DFT results

[DFT-PBEsol] Co2ZnS4 (space group Fd-3m), neutral vacant Zn site, 28-atom supercell, referenced to the pure elements (remark: doubtful: it includes the strain energy of another functional's geometry): formation energy = 2.20 eV
[BLYP] (100)-oriented NiCo2Si6 surface (space group Immm), 5.7 Å slab: work function = 4.37 eV
[DFT (LDA)] (001)-oriented cubic SnO2 surface (space group Pa-3), 10.2 Å slab: computed Eg = 0.69 eV [experimental value: bulk SnO2 (P42/mnm): band gap = 3.62 eV (300 K)]
[DFT-PBE] (100)-oriented Al2Sc3N5 surface (space group C2/m), 13.3 Å slab: ionisation energy = 4.96 eV